First-principles data

r2SCAN meta-GGA gives NiAsO4 [I41md] a computed electronic band gap of 0.0 eV.
PET-OMat-S (machine-learned potential) predicts that a Mn₂VAs(110) slab [Fm-3m] (film thickness 8.0 Å) has a γ_surf of 1.7 J/m2.
r2SCAN meta-GGA predicts that Zn₂Mg₂S₃Se [P4/mmm] has a mean atomic volume of 18 A^3/atom.
r2SCAN+D4 predicts that a neutral vacant Li site (Va_Li) (site 1 of 2) in AlTlLi₂Se₄ [I-4] (32-atom supercell) has a total magnetization of the cell of 1 μB and a maximum local spin moment of 0.129 μB.
DFT (PBEsol) predicts that WTaZr₂Si₂ [Pmn2₁] has an E_f of -0.8 eV atom⁻¹.
r2SCAN meta-GGA predicts that a CuCsSe(100) slab [Cmcm] (film thickness 10.9 Å) has a γ_surf of 0.3 J/m2.
r2SCAN+rVV10 gives a F dopant on an O site (F_O) (site 2 of 2) in a sheet of MoO₂Cl₂ (1/8 substitution) an electron affinity of 5.8 eV.
DFT (PBEsol) gives Ta3IrRu3Al [I4mm] a mean atomic volume of 15 A^3/atom.
optB86b-vdW predicts that a Zn dopant on a Ti site (Zn_Ti) in C15 Co₂Ti (1/8 substitution) has a DOS near E_F (about ±0.4 eV) of 1.409 states/eV per atom.
PBEsol+DMFT predicts that a Sn dopant on a Ge site (Sn_Ge) in Cr₂ZnGeO₆ [R3] (1/4 substitution) has a maximum dynamically screened moment of a d shell in the paramagnetic state of 2.939 μB and a largest instantaneous d-shell magnetic moment of 3.069 μB.
r2SCAN+D3(BJ) gives a sheet of Sn2TeS6 [P-31m] (2 layers) a cleavage energy of 0.3 J/m2.
DFT (PBEsol) predicts that Tl₂SrP₂ [C2/m] has a mean atomic volume of 27 A^3/atom.
HSE06 hybrid DFT gives the (100) surface of TaRhCoZn [I-4m2] (4.0 Å film) an electron work function of 4.7 eV.
r2SCAN meta-GGA predicts that a Nb dopant on a Ti site (Nb_Ti) (site 1 of 2) in SnTi₃ [I4/mmm] (1/27 substitution) has a DOS near E_F (about ±0.4 eV) of 1.134 states/eV per atom.
HSE06 hybrid DFT predicts that CaLaCo4As4 [P4/mmm] (remark: doubtful: it includes the strain energy of another functional's geometry) has an E_f of -0.6 eV atom⁻¹.
BEEF-vdW predicts that a CdMgS₂(010) slab [Pmc2₁] (film thickness 7.0 Å) has an electron affinity of 4.1 eV.